DFT results

## Mg4Y3Cu2 in C2/m, (100) surface, 7.7 Å film
DFT (PBEsol) results
WF: 3.52 eV